Simulation summary

* SiH4 adsorbed on Si-terminated tetragonal MoSi2(112) precovered with 6.5 Br per nm², 1.24 nm² cell: r2SCAN+rVV10//rev-vdW-DF2 (remark: the same calculation in rev-vdW-DF2 missed its lab check on clean surfaces; the surface itself rearranges; the layer has a lower arrangement that the search missed) E$_{ad}$ (negative = bound) -0.25 eV, ΔΔE_ads vs. clean surface (positive = weaker binding) -0.03 eV
* a-Al$_2$O$_3$ between two Mo(110) contacts (6.2 extra O/nm²), O atom (bonded to 1 Al at 1.78 Å, 2 Mo at 2.02 to 2.15 Å and 1 La at 2.35 Å; bonded to the added La; 1.4 Å outside the electrode's outer plane) at La on Mo's site (0.6 Å outside the electrode's outer plane) in a stack: r2SCAN ΔSCF (remark: atoms' shifts narrowly missed their lab check; one small model of the interface; the stack has a lower, rebuilt form) O 1s BE shift vs. the same atom without the defect -0.07 eV
* shorted capacitor of wurtzite Al0.67Sc0.33N (0001) on Ti-ended TiN(111) and under W(110), 8 cation planes thick, ordered alloy with zigzag chains of the rarer cation, rock-salt TiN and bcc W strained to fit the film, abrupt single-domain model, polarized toward the top interface, at the interface that the polarization points away from: r2SCAN+rVV10 (remark: not checked against measurements; the bottom electrode is strained by up to 5.6%) area-normalised count of contacts from film nitrogen to electrode titanium 25.3 per nm², min. contact length (film N to electrode Ti) 2.22 Å, ⟨d⟩ of N(film)–Ti(electrode) contacts 2.30 Å, area-normalised count of contacts from film aluminum to electrode titanium 14.5 per nm², min. contact length (film Al to electrode Ti) 2.63 Å, ⟨d⟩ of Al(film)–Ti(electrode) contacts 2.87 Å
* tetragonal STO (space group I4/mcm), point defect $\mathrm{Cu_{Ti}}$, M$_{tot}$ = 0 μ_B at q = +1, M$_{tot}$ = 1 μ_B at q = 0: DD-r2SCAN (remark: a lower electronic state was found; depends on the cell's size; may include a distortion of the host itself; such values missed their lab check) emission bandwidth at 0 K for electron capture by a center of charge +1 0.59 eV
* gaseous Ta(NtBu)(NMe2)2, name: (tert-butylimido)bis(dimethylamido)tantalum: G0W0@ωB97X-D3(BJ)//ωB97X-D3(BJ) (remark: not checked against measurements) ionisation energy of occupied level 7, counted from the highest, degenerate levels grouped 11.8 eV, ionisation energy of occupied level 8, counted from the highest, degenerate levels grouped 12.1 eV, ionisation energy of occupied level 9, counted from the highest, degenerate levels grouped 12.7 eV, ionisation energy of occupied level 10, counted from the highest, degenerate levels grouped 12.9 eV, ionisation energy of occupied level 11, counted from the highest, degenerate levels grouped 13.2 eV, ionisation energy of occupied level 12, counted from the highest, degenerate levels grouped 13.5 eV
* F/a-Al$_2$O$_3$ at 7.2 F atoms nm⁻², C atom (bonded to 3 H and C) of intact adsorbed Pt(MeCp)Me3, adsorbate coverage of 0.90 per nm²: PBEsol ΔSCF on r2SCAN+rVV10 geometries (remark: not checked against measurements; one small patch, and a learned potential made the glass; the surface is metastable, as it has a lower form) core-level C 1s binding-energy shift (relative to C bonded to 3 H and C in gaseous Pt(MeCp)Me3) 0.11 eV
* low quartz (silica), $\mathrm{As_{Si}}$-$\mathrm{Ga_{Si}}$ pair, charge -1, spin 1/2, about C1 symmetry, nucleus: O with 1 Si at 1.62 Å and 1 As at 1.88 Å, 1.88 Å from the atom with the most spin: HSE06 (remark: this charge is never the stable one) principal component of A(¹⁷O) with the smallest absolute value -53.3 MHz, ¹⁷O A-tensor eigenvalue of intermediate magnitude -53.6 MHz, largest-magnitude principal value of the ¹⁷O hyperfine tensor -185 MHz, core contribution to the ¹⁷O Fermi contact term 35.9 MHz
* CO adsorbed on the clean adatom–rest-atom reconstructed Ge(111)-(2×2) surface, coverage 0.60 per nm², reacted: its C on 2 Ge, inserted into a surface bond, and in the surface 1 Ge-Ge bond opened: r2SCAN+rVV10 (remark: this method missed its lab check; other products may be lower) reaction energy for chemisorption from the gas, with reaction at the surface (negative = exothermic) -0.41 eV
* N2H4 adsorbed on bare bixbyite In2O3(111), coverage 0.56 per nm², intact: r2SCAN+rVV10 q$_{ads}$ (Bader, net) 0.14 e, VL shift upon adsorption -0.73 eV
* reaction Me-amd* + HI* → HMe-amd* + I* on Cu(111), HMe-amd: N,N'-dimethylacetamidine, Me-amd: N,N'-dimethylacetamidinate: harmonic transition-state theory on r2SCAN+rVV10//rev-vdW-DF2 (remark: the same calculation in rev-vdW-DF2 missed its lab check on barriers; no saddle, as the path falls straight to the products) 200 °C forward rate constant per site at unit coverages, log10(k/s⁻¹) 12.5, 300 °C forward rate constant per site at unit coverages, log10(k/s⁻¹) 12.5, 400 °C forward rate constant per site at unit coverages, log10(k/s⁻¹) 12.5, log₁₀(k_−1/s⁻¹), reverse step, per site with θ = 1 for each reacting adsorbate, T = 300 °C -0.6
* orthorhombic PtSi (platinum silicide) (space group Pnma), freestanding [001]-oriented nanowire, 0.95 nm in diameter,, 28-atom Pt$_{14}$Si$_{14}$ repeat unit: PBEsol on rescaled r2SCAN geometries (remark: not checked against measurements; partly reconstructed from the ideal cut) E − E$_{bulk}$ per atom at 0 K 0.737 eV per atom, excess energy per unit nominal surface area at 0 K 1.87 J/m²
* surface reaction Ni(CH$_2$CHCH$_2$)$_2$(ads) → Ni(CH$_2$CHCH$_2$)(CH$_2$CHCH)(ads) + H(ads) on Al/Ni-terminated NiAl(110) initially covered with C$_2$H$_5$ at 5.3 per nm², 0.94 nm² surface supercell: r2SCAN+rVV10//rev-vdW-DF2 (remark: the same calculation in rev-vdW-DF2 missed its lab check on clean surfaces' barriers; the layer has a lower arrangement that the search missed; the layer rearranges into a higher form than its reference, and a lower one may exist; it binds differently on the clean surface) E$_{TS}$(covered) − E$_{TS}$(clean), both relative to the gas phase 1.39 eV